Calculated properties

| formula | case | functional | remark | binding energy offset of the arsenic 3d5/2 photoemission peak from the substrate's own peak [eV] |
|---|---|---|---|---|
| bare, unpassivated (110) GaAs | surface As atom (bonded to 3 Ga, and to Ti of the adsorbate; 0.3 Å below the adsorbate-free surface's top heavy atom) beside the adsorbed product of the step TiCl4 → TiCl3* + Cl*, coverage 0.74 per nm² | HSE06 ΔSCF on r²SCAN+rVV10 geometries | its lab check passed, but had no case like this; the product may have lower forms | 0.32 |